Simulation summary

triclinic Bi3SbSi2O10 (#1) | HSE06 | theoretical band gap: 3.78 eV
cubic Ti5Pt3 (#229), at the lattice parameters of Ti5Rh3 | HSE12 | theoretical band gap: 0.00 eV
In2Bi2S5 (P-3m1) | rVV10 | theoretical band gap: 0.00 eV
MoO3 (P63), +1.2% biaxial strain in the (10-10) plane | LDA | theoretical band gap: 2.27 eV [observed: unstrained MoO3 (Pnma): optical gap = 3.05 eV (approximate)]
tetragonal indium monoselenide (#139) | PBEsol | theoretical band gap: 0.00 eV [observed: InSe (γ): band gap = 1.25 eV (direct, bulk)]
hexagonal KBeSb (#187) | HSE06 | theoretical band gap: 1.27 eV
cubic Mg2Y (#227) | HSE12s | theoretical band gap: 0.00 eV
SnZnSe2 (R3m), on the lattice of SnZnS2 | r2SCAN0 | theoretical band gap: 1.47 eV
Mg3Zn3S4Te2 (P3m1) | HISS | theoretical band gap: 1.48 eV
rhombohedral ordered GaTe0.5S0.5 (#160) | MN12-SX | theoretical band gap: 1.40 eV
trigonal ordered BeCdS1.5Se0.5 (#156) | HSE06 | theoretical band gap: 2.04 eV
tetragonal K2MoF5 (#123) | GW (G0W0 from r2SCAN) (remark: not the ground state) | theoretical band gap: 5.09 eV
tetragonal Ni5SiAs (#123), uniaxial [001] strain of -0.5% | HSE03 | theoretical band gap: 0.00 eV
orthorhombic NbCo (#51) | HISS | theoretical band gap: 0.00 eV
rhombohedral CdY2SiO6 (#148) | sX-LDA | theoretical band gap: 5.00 eV
monoclinic AgInTe2O8 (#12), biaxial ε_∥ = +3%, (001) plane | HSE06 | theoretical band gap: 1.90 eV